First-principles data

O_Si defect in the terminating Si plane of the C54 TiSi2(111) surface, axes a < b < c, O relaxes off the site
functional: rev-vdW-DF2
remark: this method missed its lab check on pure metals; the clean surface is partly reconstructed
O-for-Si substitutional energy with μ(O) = E(H2O, gas) − E(H2, gas) and μ(Si) = E(solid Si) per atom: -0.92 eV
seg. energy (ref. like site at depth 4.4 Å, negative favors this site): -2.51 eV

Cu in place of one Rh atom 4.3 Å below the Rh(111) surface
functional: r2SCAN+rVV10 on rescaled rev-vdW-DF2 geometries
remark: the same calculation in rev-vdW-DF2 missed its lab check on pure metals; the slab may have a lower magnetic state
Cu_Rh defect formation energy with chemical potentials from solid Cu and solid Rh: 0.52 eV

Ni_Mo defect at a depth of 0.1 Å in Mo/Si-terminated tetragonal MoSi2(110)
functional: BEEF-vdW on rescaled rev-vdW-DF2 geometries
remark: the same calculation in rev-vdW-DF2 missed its lab check on pure metals
E_f(Ni_Mo) referenced to solid Mo and FM bulk Ni: -0.55 eV
seg. energy (ref. like site at depth 4.6 Å, negative favors this site): -2.71 eV

Zn substituting for one Al atom in the first layer of the Al(111) surface
functional: RPBE on rescaled rev-vdW-DF2 geometries
remark: the same calculation in rev-vdW-DF2 missed its lab check on pure metals
Zn_Al defect formation energy with chemical potentials from solid Zn and solid Al: -0.03 eV
seg. energy (ref. like site at depth 4.7 Å, negative favors this site): -0.15 eV